WTaTi [P3m1] by EAM (force field) => atomic volume 17.3 Å^3/atom
Bi<sub>2</sub>S<sub>2</sub>Te [R-3m] by MACE-MPA-0+D3(BJ) (machine-learned potential) => atomic volume 28.6 Å^3/atom
Zn<sub>2</sub>AuAg<sub>3</sub>Pd<sub>4</sub> [Amm2] by r2SCAN => atomic volume 15.5 Å^3/atom
WMoY<sub>2</sub>As<sub>6</sub> [Pm] by PBEsol => atomic volume 29.3 Å^3/atom
InPt<sub>2</sub>Hf<sub>2</sub>Sb [I-42d] by PBEsol => atomic volume 20.9 Å^3/atom
BiHg<sub>4</sub>KAs<sub>2</sub> [P4mm] by WC (remark: doubtful: it relaxed to a cell whose proportions differ from the given one's by over 8%) => atomic volume 27.0 Å^3/atom
AgYSSe [R-3m] by PET-MAD-S 1.6 (machine-learned potential) => atomic volume 23.5 Å^3/atom
SnZnCs<sub>2</sub>Te<sub>4</sub> [I-42m] by PET-OMat-S (machine-learned potential) => atomic volume 40.6 Å^3/atom
WTi<sub>2</sub>ZrN<sub>2</sub> [Amm2] by PET-OMAD-S (machine-learned potential) => atomic volume 12.8 Å^3/atom
Fr2ScInCl6 [Fm-3m] by PET-MAD-S 1.6 (machine-learned potential) => atomic volume 33.0 Å^3/atom
ordered Zn<sub>0.5</sub>Cd<sub>0.5</sub>S [Pm] by r2SCAN => atomic volume 22.3 Å^3/atom
FeCo4Pt5 [Pmmm] by PBEsol => atomic volume 13.0 Å^3/atom
Tl<sub>6</sub>Ni [P4/mmm] by MACE-MPA-0 (machine-learned potential) => atomic volume 27.8 Å^3/atom
Bi<sub>4</sub>SeS<sub>2</sub>Te<sub>3</sub> [Pm] by PET-MAD-S 1.6+D3(BJ) (machine-learned potential) => atomic volume 30.5 Å^3/atom
Al<sub>2</sub>ScYN<sub>4</sub> [R3m] by r2SCAN => atomic volume 10.6 Å^3/atom
RaGaAs [P3m1] by PET-MAD-S 1.6 (machine-learned potential) => atomic volume 30.7 Å^3/atom
Sc<sub>3</sub>Y<sub>5</sub>As<sub>4</sub>P<sub>4</sub> [C2/m] by PET-OMAD-S (machine-learned potential) => atomic volume 21.4 Å^3/atom
SnZrHf [P4/nmm] by N12 => atomic volume 22.0 Å^3/atom
Zr6Al2GaN3 [C2/m] by PET-OMat-S (machine-learned potential) => atomic volume 16.5 Å^3/atom
As7P [P1] by r²SCAN+D3(BJ) => atomic volume 22.9 Å^3/atom
AlGaTe5 [Cmc21] by r²SCAN+rVV10 => atomic volume 32.7 Å^3/atom
ordered Zn<sub>0.25</sub>Hg<sub>0.75</sub>S [P6<sub>3</sub>mc] by MACE-MPA-0 (machine-learned potential) => atomic volume 25.1 Å^3/atom
scandium monosilicide (ScSi) [Pnma] by PBEsol => atomic volume 17.6 Å^3/atom
RuSr<sub>2</sub>KO<sub>5</sub> [Immm] by SevenNet-l3i5 (machine-learned potential) (remark: not the ground state) => atomic volume 15.6 Å^3/atom